FeNi7 (space group Fm-3m) / r²SCAN / compression modulus: 215 GPa